First-principles data

According to rev-vdW-DF2, SiF3N(CH3)2 adsorbed on Ni/Si-terminated NiSi(010) (axes b < a < c) has a zero-point energy change on adsorption (ΔZPE) of 0.02 eV, an adsorbate net charge from Bader charge analysis of -0.08 e, an adsorption-induced work function change at a coverage of one adsorbate per 1.16 nm² of -0.78 eV and an ω_max of the adsorbate (harmonic) of 3018 cm-1.
At the rev-vdW-DF2 level, Al(CH3)3* on Al/Cu-terminated η2-CuAl(001), Miller indices in the b < c < a setting shows a zero-point energy change on adsorption (ΔZPE) of 0.03 eV, an adsorbate net charge from Bader charge analysis of -0.28 e, an adsorption-induced work function change at a coverage of one adsorbate per 1.23 nm² of -0.27 eV and an ω_max of the adsorbate (harmonic) of 3009 cm-1.
At the rev-vdW-DF2 level, CH3C(CH3)NCHCH2 adsorbed on Al-terminated Ni2Al3(10-11) shows a zero-point energy change on adsorption (ΔZPE) of 0.05 eV, an adsorbate net charge from Bader charge analysis of -1.61 e, an adsorption-induced work function change at a coverage of one adsorbate per 1.21 nm² of -0.24 eV and an ω_max of the adsorbate (harmonic) of 3054 cm-1.